Computed values

Mg located at the Σ5 (001) twist grain boundary of fcc Cu, one solute atom per 0.64 nm² / r2SCAN (remark: only its sign was checked against measurements) / Rice-Wang change in the work of separation per solute atom (negative if embrittling) (solute at its most stable site on either fracture surface): -0.34 eV / change in the work of separation per area (solute at its most stable site on either fracture surface): -0.09 J/m²
Cu segregated at the Σ5 (210)[001] symmetric tilt grain boundary in bcc Mo, one solute atom per 0.89 nm² / r2SCAN (remark: only its sign was checked against measurements) / Rice-Wang change in the work of separation per solute atom (negative if embrittling) (solute at its most stable site on either fracture surface): -0.71 eV / change in the work of separation per area (solute at its most stable site on either fracture surface): -0.13 J/m²
H at the Σ7 (0001) twist grain boundary in hcp Ru, one solute atom per 1.33 nm² / PBEsol (remark: only its sign in r2SCAN was checked against measurements) / Rice-Wang change in the work of separation per solute atom (negative if embrittling) (solute at its most stable site on either fracture surface): -0.68 eV